DFT results

When an ordered monolayer of the carboxylic acid C13H10O2 (R-COOH → RCOO* + ½ H2, R = biphenyl-4-yl) on pristine Co(0001) (3.17 molecules per nm², 1 per cell) is calculated with rev-vdW-DF2 (remark: this kind of calculation missed its lab check; such tilts were far too large), the inclination of the molecular tails to the surface normal is 46 deg.
We ran r2SCAN on an O atom (bonded to 3 In; 3.79 Å from the defect) at an O vacancy (charge 0; the missing O was bonded to 4 In; nearest metals In at 1.7 Å, In at 2.2 Å, In at 2.3 Å, In at 2.6 Å and In at 3.8 Å) in amorphous In2O3 (remark: not checked against measurements; a learned potential made the glass; it may ionize in a larger cell; includes a lasting rearrangement of the glass; with the core hole its sign may differ) and found that its O 1s binding energy shift in the initial-state approximation, relative to the O mean in the pristine film is -0.09 eV and its defect-induced initial-state shift in the O 1s binding energy of the same atom is -0.05 eV.
We ran r2SCAN+rVV10 on the band of the C-C stretch of CH bonded to two C and Ru (the lower in wavenumber of 2 such; one mode per cell) at the reacting site after the step O-H* + RuCp2 → O-Ru(C5H5)* + CpH on α-cristobalite SiO2(101) with 4.9 single silanols per nm² (1.6 nm² cell) (remark: such values missed their lab check in r2SCAN+rVV10; the product may have lower forms) and found that its harmonic normal-mode frequency is 1119 1/cm and its harmonic wavenumber with deuterium substituted for hydrogen is 1061 1/cm.
When the [Hg(C2H3O2)2(H2O)2] species in an aqueous medium (distorted seesaw, singlet, ligand bound by 2 carboxyl O; ligand, in any protonation state: acetate) is calculated with B3LYP-D4/C-PCM with no outer waters, the highest harmonic vibrational frequency is 3837 1/cm.